Task: estimate the r2SCAN+rVV10 result for the reaction Mo(MeCp)(CO)2(NO) → O* + C8H7MoNO2* (Mo(MeCp)(CO)2(NO) = dicarbonyl(methylcyclopentadienyl)(nitrosyl)molybdenum) on bare (100) face of TiN (cell footprint 1.16 nm²).
Answer: Bader charge of the reacting Ti atom at the transition state 2.00 e, Bader charge of the reacting N atom at the transition state -0.88 e and Bader charge of the reacting O atom at the transition state -0.86 e

Task: estimate the r2SCAN+rVV10 result for the reaction HfCp(NMe2)3 → Hf(C5H5)(NMe2)2* + NMe2* (HfCp(NMe2)3 = (cyclopentadienyl)tris(dimethylamido)hafnium) on amorphous TiO2 with 4.1 OH per nm² (1.46 nm² cell) (remark: one patch of a glass that a learned potential made).
Answer: Bader charge of the reacting Ti atom at the transition state 2.34 e, Bader charge of the reacting O atom at the transition state -1.25 e, Bader charge of the reacting Hf atom at the transition state 2.39 e and Bader charge of the reacting N atom at the transition state -1.19 e

Task: estimate the r2SCAN+rVV10 result for the reaction Mo(cht)(CO)3 → Mo(cht)(CO)2* + CO* (Mo(cht)(CO)3 = tricarbonyl(cycloheptatriene)molybdenum) on clean C54-TiSi2(001) surface (cell footprint 1.57 nm²) (remark: a structure isn't fully relaxed; other bonds change too; the slab has a lower form).
Answer: Bader charge of the reacting Ti atom at the transition state 1.29 e, Bader charge of the reacting Mo atom at the transition state 1.02 e and Bader charge of the reacting C atom at the transition state 0.68 e